DFT results

Calculations on NH₂ on an otherwise clean Cu(111) surface (molecular adsorption, coverage 1.14 nm⁻²) with r2SCAN+rVV10 (remark: this method missed its lab check) yield an adsorption energy (negative if bound) of -2.53 eV.